Simulation summary

α-trisodium phosphate (T = 300 K) was studied in r2SCAN meta-GGA, where its κ_L along a equals 1.0 W/(m·K), its κ_L,b equals 1.0 W/(m·K) and its κ_L along c equals 1.0 W/(m·K).
AgZnGaSe3 [Cm] (T = 300 K) was studied in r2SCAN+rVV10, where its κ_L along a equals 1.7 W/(m·K), its κ_L,b equals 2.3 W/(m·K) and its κ_L along c equals 1.6 W/(m·K).
InGaS3 [P61] (T = 600 K) was studied in r2SCAN meta-GGA, where its lattice thermal conductivity (k_L) equals 1.7 W/(m·K), its lattice thermal conductivity without isotope scattering equals 1.8 W/(m·K), its lattice thermal conductivity at a grain size of 100 nm equals 1.1 W/(m·K), its lattice thermal diffusivity (D_lat) equals 1.0 mm²/s, its C_V equals 1.68 MJ/(m³ K) and its heat-capacity-weighted relative anharmonic linewidth (% of phonon frequency) equals 3.8.
Within r2SCAN meta-GGA, CuAu-ordered Ga2AsP (T = 300 K) is found to have a lattice thermal conductivity (k_L) of 45 W/(m·K), a lattice thermal conductivity without isotope scattering of 46 W/(m·K), a lattice thermal conductivity at a grain size of 100 nm of 14 W/(m·K), a lattice thermal diffusivity (D_lat) of 26 mm²/s, a C_V of 1.74 MJ/(m³ K) and a heat-capacity-weighted relative anharmonic linewidth (% of phonon frequency) of 0.53. Experiment gives GaP0.5As0.5 (alloy, F-43m) a thermal conductivity of 0.14 W/(cm K) (polycrystal, 273 K, Te-, Se- or Si-doped, n = 2-4e18 cm-3).
Within r2SCAN meta-GGA, 6H-zinc sulphide (T = 300 K) is found to have a lattice thermal conductivity (k_L) of 31 W/(m·K), a lattice thermal conductivity without isotope scattering of 34 W/(m·K), a lattice thermal conductivity at a grain size of 100 nm of 9.1 W/(m·K), a lattice thermal diffusivity (D_lat) of 16 mm²/s, a C_V of 1.91 MJ/(m³ K) and a heat-capacity-weighted relative anharmonic linewidth (% of phonon frequency) of 1.8. Experiment gives ZnS (cubic, F-43m) a thermal conductivity of 27 W/(m K) (single crystal, undoped).
InGaN2 [Pmc21] (T = 300 K) was studied in r2SCAN meta-GGA, where its lattice thermal conductivity (k_L) equals 73 W/(m·K), its lattice thermal conductivity without isotope scattering equals 77 W/(m·K), its lattice thermal conductivity at a grain size of 100 nm equals 25 W/(m·K), its lattice thermal diffusivity (D_lat) equals 32 mm²/s, its C_V equals 2.31 MJ/(m³ K) and its heat-capacity-weighted relative anharmonic linewidth (% of phonon frequency) equals 0.27.
USb2O6 [C2/m] (at 600 K) was studied in r2SCAN+rVV10, where its lattice thermal conductivity (k_L) equals 2.8 W/(m·K), its lattice thermal conductivity without isotope scattering equals 2.8 W/(m·K), its lattice thermal conductivity at a grain size of 100 nm equals 2.3 W/(m·K), its lattice thermal diffusivity (D_lat) equals 1.0 mm²/s, its C_V equals 2.63 MJ/(m³ K) and its heat-capacity-weighted relative anharmonic linewidth (% of phonon frequency) equals 6.4.
Within r2SCAN+U, ZnCo2F6 [P-31m] (T = 300 K) is found to have a κ_L along a of 6.3 W/(m·K), a κ_L,b of 6.3 W/(m·K) and a κ_L along c of 5.9 W/(m·K).
Within r2SCAN meta-GGA, MgS2 [Pa-3] (T = 600 K) is found to have a lattice thermal conductivity (k_L) of 5.4 W/(m·K), a lattice thermal conductivity without isotope scattering of 5.5 W/(m·K), a lattice thermal conductivity at a grain size of 100 nm of 4.4 W/(m·K), a lattice thermal diffusivity (D_lat) of 2.6 mm²/s, a C_V of 2.11 MJ/(m³ K) and a heat-capacity-weighted relative anharmonic linewidth (% of phonon frequency) of 3.3.
Er3CuGeS7 [P63] (T = 600 K) was studied in r2SCAN meta-GGA, where its lattice thermal conductivity (k_L) equals 0.99 W/(m·K), its lattice thermal conductivity without isotope scattering equals 1.0 W/(m·K), its lattice thermal conductivity at a grain size of 100 nm equals 0.84 W/(m·K), its lattice thermal diffusivity (D_lat) equals 0.49 mm²/s, its C_V equals 2.02 MJ/(m³ K) and its heat-capacity-weighted relative anharmonic linewidth (% of phonon frequency) equals 5.8.
Fe3Si2O8 [P21/c] (T = 300 K) was studied in r2SCAN+U, where its κ_L along a equals 6.8 W/(m·K), its κ_L,b equals 8.0 W/(m·K) and its κ_L along c equals 6.7 W/(m·K).
Within r2SCAN meta-GGA, δ′-niobium nitride [P63/mmc] (T = 600 K) (remark: metallic, and in good metals electrons carry most of the heat; by r2SCAN, their part is 41 W/(m K) at 300 K; the lattice part leaves out scattering by electrons, so may be too high) is found to have a κ_L along a of 64 W/(m·K), a κ_L,b of 64 W/(m·K) and a κ_L along c of 51 W/(m·K).